Calculations on an intermediate of the gas-phase ligand exchange Ni(CH2CHCH2)Cp + BCl3 → NiCpCl + BCl2CH2CHCH2 (total spin 0, having both the existing and the new bonds) with ωB97X-D3(BJ) yield a B-C bond distance (bond that forms during the reaction) of 1.61 Å and a Mayer bond order of the B–C bond formed in the reaction of 1.06.